Simulation summary

At the HSE12 level, ordered Hf0.75Ti0.25RhSi (space group Cc, No. 9) shows a calculated bandgap of 0.0 eV.
At the HSE06@PBE level, CdZnSnO4 (space group Pmma) (-2% uniaxial strain along [001]) shows a calculated bandgap of 2.1 eV.
According to PBEsol, Ba2IrPtSe6 (barium iridium platinum selenide) (space group Fm-3m, No. 225) has a DOS near EF (about ±0.2 eV) of 1.082 states/eV per atom.
At the MACE-MPA-0 (machine-learned potential) level, intermetallic MnZn3Pt12 (space group Im-3m, No. 229) (remark: without LO-TO splitting) shows an ω_max(Γ) of 180 1/cm.
At the r2SCAN level, CdZn2BiSb (cadmium zinc bismuth antimonide) (space group P-3m1, No. 164) (-1.5% biaxial strain in the (0001) plane, other dimensions held) shows a DOS near EF (about ±0.2 eV) of 0.287 states/eV per atom, an E_strain of 4.927 meV/atom and an avg. in-plane stress (+ = tension) of -1.962 GPa.
According to r2SCAN, Lu3MnFeSb3O14 (space group R-3m) (remark: not the ground state) has a calculated density of 7.653 g/cm3, a mean distance to the closest neighbouring atom of 2.016 angstrom, a lattice parameter along the a axis of 7.340 angstrom, a c-axis lattice parameter of 17.09 angstrom and an average of the 8 shortest interatomic distances from the Lu site of 2.398 angstrom.
According to PBEsol+D3, PF3 (space group Ama2) has a calculated smallest direct gap of 5.894 eV.
According to PBEsol, SmRhP (space group I41md) has a formation energy from the elements of -1.2 eV/atom.